Formula	Space group	System	Theory	Result
MnLiO₂	Fddd	-2.25% biaxial strain in the (001) plane	SevenNet-0 (machine-learned potential)	E(ε) − E(0) 6.670 meV/atom; average in-plane normal stress (+ tensile, − compressive) -5.242 GPa
Ni₂PdFe₃	C2/m	+2% biaxial strain in the (001) plane	EAM (force field)	E(ε) − E(0) 7.347 meV/atom; average in-plane normal stress (+ tensile, − compressive) 4.736 GPa
SrMg2Bi2	P-3m1	+2.4% uniaxial strain along [11-20], other dimensions held	LDA	E(ε) − E(0) 4.117 meV/atom; σ (uniaxial, tension positive) 1.765 GPa
GaIn₄P₄As	Cm	+1% biaxial strain in the (001) plane	SevenNet-l3i5 (machine-learned potential)	E(ε) − E(0) 1.722 meV/atom; average in-plane normal stress (+ tensile, − compressive) 1.054 GPa
TaLi₂SbO₆	R3	+3% shear strain between [0001] and [11-20]	PBEsol	E(ε) − E(0) 3.659 meV/atom; τ 3.722 GPa
In₂NAs	Pmn2₁	+1.2% biaxial strain in the (001) plane	MACE-MPA-0 (machine-learned potential)	E(ε) − E(0) 2.461 meV/atom; average in-plane normal stress (+ tensile, − compressive) 1.499 GPa
CdHgZnTe3	P3m1	+1.6% uniaxial strain along [11-20], other dimensions held	PBE	E(ε) − E(0) 1.327 meV/atom; σ (uniaxial, tension positive) 0.890 GPa
SnSrO₂	P2₁/m	+2.25% shear strain between [001] and [010]	PBEsol	E(ε) − E(0) 0.990 meV/atom; τ 0.690 GPa; hole conductivity effective mass (directional harmonic mean) 2.958 m_0